With rev-vdW-DF2, we obtain for Al(C2H5)3 adsorbed on Al-terminated γ-TiAl(110) precovered with 8.8 CH3 per nm² (slab area 1.37 × 10⁻¹⁴ cm² per cell) (remark: the surface itself rearranges; the layer has a lower arrangement that the search missed; the search may have missed a lower arrangement of the layer; may include a further rebuilding of the surface; the layer is metastable) a maximum Al-C bond length within the adsorbate of 2.00 Å and a longest C-C bond length in the adsorbate of 1.54 Å.